{"formula": "Pb2BiTaO6", "sg": "No. 123", "xc": "PBE", "ΔEf [eV per atom]": -1.47}
{"formula": "Zr2HfSiO8", "sg": "No. 35", "xc": "PBE", "ΔEf [eV per atom]": -3.15}
{"formula": "Sn4Ta4C5Ge3", "sg": "No. 156", "xc": "PBE", "remark": "doubtful: it includes the strain energy of another functional's geometry", "ΔEf [eV per atom]": 0.41}
{"formula": "ordered Cd0.5Zn0.5O", "sg": "No. 65", "xc": "r²SCAN", "ΔEf [eV per atom]": -1.38}
{"formula": "ordered Hf0.5Zr0.5GeO4", "sg": "No. 82", "xc": "AM05", "remark": "doubtful: it includes the strain energy of another functional's geometry", "ΔEf [eV per atom]": -2.60}
{"formula": "ZnIn2PbO6", "sg": "No. 187", "xc": "MACE-MPA-0 (machine-learned potential)", "ΔEf [eV per atom]": -1.32}
{"formula": "InGa2Sb3", "sg": "No. 156", "xc": "RPBE", "ΔEf [eV per atom]": -0.16}
{"formula": "Al4AsP3", "sg": "P-43m", "xc": "r²SCAN", "ΔEf [eV per atom]": -0.71}
{"formula": "RuFeAl2", "sg": "No. 123", "xc": "PBEsol", "ΔEf [eV per atom]": -0.48}
{"formula": "Mn2Fe4CdPb", "sg": "No. 166", "xc": "MACE-MPA-0 (machine-learned potential)", "ΔEf [eV per atom]": 0.43}
{"formula": "Ni6GaBi", "sg": "No. 25", "xc": "LDA", "remark": "doubtful: it includes the strain energy of another functional's geometry", "ΔEf [eV per atom]": 0.00}
{"formula": "AsCu3", "sg": "No. 221", "xc": "MACE-MPA-0 (machine-learned potential)", "ΔEf [eV per atom]": 0.04, "lab value": "AsCu3 (phase not stated): formation enthalpy -11.7 kJ/mol (298 K)"}